According to r2SCAN, a Ga atom (bonded to 5 O; 3.45 Å from the defect) at an O vacancy (charge 0; the missing O was bonded to 3 In and 1 Zn; nearest metals Zn at 1.7 Å, In at 1.8 Å, In at 2.6 Å, In at 3.1 Å and In at 3.3 Å) in amorphous InGaZnO4 (cooled at 3 K/ps) (remark: not checked against measurements; a learned potential made the glass; with the core hole its sign may differ) has a ΔEB(Ga 1s, initial state) with respect to the pristine-film Ga average of -0.06 eV and a defect-induced initial-state shift in the Ga 1s binding energy of the same atom of -0.07 eV.